DFT results

transition-state theory on rev-vdW-DF2//r2SCAN+rVV10 (no better than guessing on published processes) run on bare Ru(0001) versus β-Si3N4(0001) with 6.0 OH and 6.0 NH per nm², initial uptake of bis(ethylcyclopentadienyl)ruthenium after the inhibitor (dimethylamino)trimethylsilane (100 Pa; a full layer wherever it stays), precursor at 10 Pa (remark: this method missed its lab check on sticking probabilities; first steps on ideal surfaces, not a film's selectivity; the slab has a lower form; this approach missed its lab check on selectivity; uptake on Ru(0001) is rough; uptake on hydroxylated Si3N4 may be too high) finished: log10 of the uptake rate on Ru(0001) over that on hydroxylated Si3N4 (150 °C) = 33.7, log10 of the uptake rate on Ru(0001) over that on hydroxylated Si3N4 (250 °C) = 27.1, log10 of the uptake rate on Ru(0001) over that on hydroxylated Si3N4 (350 °C) = 22.6